DFT results

When c-boron nitride (temperature: 300, carriers: holes, doping: 19) is calculated with r2SCAN, the AMSET hole mobility along the second-best axis at 300 K is 423 cm²/(V s), the relative contribution of polar optical phonons to hole scattering in the pure crystal at 300 K is 11 %, the hole POP scattering rate at 300 K (undoped crystal) is 0.7 per ps, the hole mobility at p = 10¹⁹ cm⁻³ and 300 K (AMSET) is 63 cm²/(V s), the σ (p = 10¹⁹ cm⁻³, 300 K, AMSET) is 100 S/cm and the maximum p-type power factor along the best axis at 300 K from AMSET is 45.4 μW/(cm K²).